Crystal; Symmetry; System; Method; Remark; Result
SiC; F-43m; under uniaxial tension along [210], all other stress components relaxed; r2SCAN; -; minimum acoustic wave modulus ρv_min² (22.5% strain in tension) 22.9 GPa
HfN; Fm-3m; in tension along [111], other stresses relaxed; r2SCAN; past the first instability in r2SCAN; "minimum acoustic wave modulus ρv_min² (20% strain in tension) 14.5 GPa; minimum acoustic wave modulus ρv_min² (22.5% strain in tension) -11.5 GPa; minimum acoustic wave modulus ρv_min² (25% strain in tension) -37.1 GPa; minimum acoustic wave modulus ρv_min² (37.5% strain in tension) -143.9 GPa"
HfO2; Pca2_1; polar orthorhombic cell, lattice parameters b < c < a, [100] uniaxial tension, remaining stresses fully relaxed; r2SCAN; -; minimum acoustic wave modulus ρv_min² (4.4% strain in tension) 49.0 GPa